Calculated properties

| crystal | space group | system | functional | result |
|---|---|---|---|---|
| TaNbO4 | Cmmm | at 20 GPa | WC | DOS near E$_{F}$ (about ±0.2 eV) 0.431 states/eV per atom |
| SrZrPt4 | F-43m | +1.5% biaxial strain in the (110) plane, other dimensions held | PBEsol | DOS near E$_{F}$ (about ±0.2 eV) 0.510 states/eV per atom; strain energy per atom 8.574 meV per atom; avg. in-plane stress (+ = tension) 4.453 GPa |